Simulation summary

- CoTiW2S6 in Cmcm: r²SCAN+rVV10 magnetic moment per atom 0.00 Bohr magnetons per atom
- Sr2YCoO5 in P1: r²SCAN+U mass density 5.65 g/cm^3, energy relative to competing phases 26 meV per atom
- Al2SiO5 in Cmc21: r²SCAN K0 93 GPa [observed: Al2SiO5 (sillimanite, Pnma): bulk modulus 166.4 GPa (single crystal, Reuss average of single-crystal stiffnesses, Brillouin scattering)]
- SrGaRuO5 in C2/c: HSE06 theoretical Eg 2.34 eV
- LaO(O2) in Cmcm: r²SCAN, by a search for non-collinear orders net magnetic moment (non-collinear calculation) 0.00 μB per formula unit
- CsAgI2 in Cmcm: r²SCAN average volume per atom 41.6 Å3/atom
- ScHfTi2CoPd11 in Amm2, double counting: fixed, bands: pbesol, kelvin: 600: PBEsol+DMFT at 600 K with a fixed double counting DMFT magnetic-ion character of the band-edge states (lesser of the two edge values, 0 if there is no gap or a broad band defines it) 0.00 %
- NaGaTe2 in Pna21: r²SCANh enthalpy of formation -0.74 eV atom⁻¹
- Co4Pd in I4/m, u: 4.1, double counting: fixed, bands: pbesol, kelvin: 600: PBEsol+DMFT at 600 K with U = 4.1 eV and a fixed double counting, paramagnetic PM-state E_gap (DMFT) 0.0 eV, DMFT quasiparticle mass enhancement m*/mb 1.86, DMFT electronic specific heat coefficient per formula unit 58.6 mJ/(mol K²), largest long-lived local moment along one axis in paramagnetic DMFT 0.78 μ_B, max. local √⟨m_z²⟩ (DMFT) 1.64 μ_B
- LuCuO3 in Pna21, (111) surface: r²SCAN+U (remark: may be polar) surface energy per unit area 1.16 J/m^2
- Sr5As2S2 in C2/m: r²SCAN enthalpy of formation -1.76 eV atom⁻¹
- CoGaNbS4 in Pc: r²SCAN+rVV10 mass density 4.34 g/cm^3, energy relative to competing phases 48 meV per atom, crystal binding energy relative to isolated atoms 4.78 eV atom⁻¹